Calculated properties

Calculations on SrCa2O3 (P-3m1) with r²SCAN yield a compression modulus of 108 GPa. With GGA-PBEsol, we obtain for MgY4Se7 (Cm) (+2% uniaxial strain along [010]) (remark: without LO-TO splitting) a highest optical phonon frequency at Γ of 250 cm-1. With MACE-MPA-0 (machine-learned potential), we obtain for Rh2LaSi2P (I4/mmm) a formation energy from the elements of -0.9 eV/atom. Calculations on molybdenum dinitride (P63/mmc) with PET-OMat-S (machine-learned potential) yield a V/N of 10 A^3/atom.